First-principles data

The (11-20) facet of Ga<sub>2</sub>NAs (#156) (7.3 Å thick film) was studied in r2SCAN, where its ionization potential equals 5.2 eV.

Within LDA, CdSb<sub>4</sub> (#14) is found to have a density of states within about 0.2 eV of the Fermi level of 0.091 states/eV per atom.

Within PBE, an As dopant on a Se site (AsSe) (site 2 of 5) in Zn<sub>4</sub>CdSe<sub>5</sub> (#160) (with 20% arsenic) is found to have a computed gap between filled and empty levels of 0.000 eV.

palladium (#225) was studied in PW91, where its density of states within about 0.2 eV of the Fermi level equals 2.251 states/eV per atom and its mean Fermi velocity equals 2.743 10⁵ m/s.

Within PBE+D3(BJ), Sb substituting for S (next to 3 Mo) in MoVS4 (P-6m2) (1 in 16) is found to have a lattice constant a of 3.156 Å, a lattice constant c of 11.78 Å, a mean distance from the doped site to its 3 nearest neighbours of 2.791 Å and a change in volume per atom of 0.389 %.

Within PET-OMat-S (machine-learned potential), Al substituting for Ga (site 3 of 5) in InGa5P6 (P3m1) (1 in 15) is found to have a substitution energy of -0.4 eV.

The (11-20) surface of TlIn (R-3m) (8.7 Å film) was studied in LDA (VWN) (remark: doubtful: it includes the strain energy of another functional's geometry), where its surface energy equals 0.5 J/m².

Within r2SCAN, an Al dopant on a Mg site (AlMg) in SnMg<sub>4</sub>SiO<sub>8</sub> (#216) (1 out of 8) is found to have a substitution energy of 1.4 eV.

Within SCAN, a neutral missing N atom (VN) in InAl<sub>3</sub>N<sub>4</sub> (#215) (32-atom host supercell, chemical potentials taken from the elemental phases) (remark: doubtful: it includes the strain energy of another functional's geometry) is found to have a formation energy of 4.7 eV.

The (100) facet of PtRu (#31) (5.4 Å thick film) was studied in PET-OMat-S (machine-learned potential), where its surface energy equals 2.4 J/m².

Measurements on GeS (Pnma) find a band gap of 1.6 eV. orthorhombic GeS (Pnma) was studied in PBE0@PBE, where its computed band gap equals 2.3 eV.

The (010) facet of Al<sub>3</sub>GaN<sub>4</sub> (#8) (6.3 Å thick film) was studied in HSE06@PBE, where its electron affinity equals 2.9 eV.

Measurements on bulk SiC (3C, F-43m) find a smallest direct gap of 6.0 eV (298 K). Within PBEsol, the (11-20) facet of wurtzite silicon carbide (6.2 Å film with H-terminated surfaces) is found to have a computed smallest direct gap of 3.255 eV.

alpha-Mn-type Ti<sub>5</sub>Re<sub>24</sub> was studied in PBEsol, where its density of states within about 0.4 eV of the Fermi level equals 0.807 states/eV per atom.

Within MACE-MPA-0 (machine-learned potential), neutral antisite Al on the Sc sublattice (AlSc) in AlGa<sub>2</sub>ScO<sub>6</sub> (#146) (40-atom host supercell, chemical potentials taken from the elemental phases) is found to have a formation energy of 1.4 eV.

The (001) facet of Al<sub>3</sub>Ru<sub>2</sub> (#139) (21.4 Å thick film) was studied in PBEsol, where its work function equals 3.3 eV.